| formula | space group | system | method | remark | result |
|---|---|---|---|---|---|
| the gas-phase reaction Si(OMe)3(O2CH) → Si(OMe)3 + O2CH | - | - | PBE0-D3(BJ) | - | r$_{min}$(Si–O), leaving ligand, reactant 1.679 angstrom; longest Si-O contact to the leaving ligand before dissociation, in the reactant 2.972 angstrom; total Mayer-Wiberg bond order to the leaving ligand 0.67; relaxed stretching force constant of the bond being broken 364 N/m; Bader fragment charge of the leaving ligand before dissociation -0.84 e; D$_{e}$ (frozen fragment geometries) 542 kJ/mol |
| gas-phase dissociation InCl(OtBu)⁻ → In(OtBu)⁻ + Cl | - | - | ωB97M-V//ωB97X-D3(BJ) | not checked against measurements | 0 K dissociation energy 4.92 eV |
| amorphous In-Ga-Zn oxide (In:Ga:Zn = 2:1:2) | - | O atom (bonded to 2 Ga and 2 Zn; to 2 Ga and 1 Zn without the defect; 3.73 Å from the defect) at interstitial H (charge -1; as H on metal; nearest metals Ga at 1.7 Å, Ga at 1.8 Å, In at 2.7 Å, Zn at 3.0 Å and Ga at 3.3 Å) | HSE06 on r2SCAN geometries | such values missed their lab check; a learned potential made the glass; usually not the lowest form at this charge | nuclear quadrupole coupling constant C_Q of ¹⁷O -3.63 MHz |
| silicon carbide | F-43m | interstitial H atom at an intrinsic stacking fault (ISF) on (111), +1 charge state, referenced to its preferred bulk site on the energetically favored side of the polar fault | PBEsol on rescaled r2SCAN geometries (VASP) | not checked against measurements; uncertain by about 0.01 eV from the potential step across the fault | site energy at 2.1 Å from the fault center toward the cation face, next to 1 C 0.031 eV; site energy at 4.0 Å from the fault center toward the cation face, next to 1 C 0.002 eV |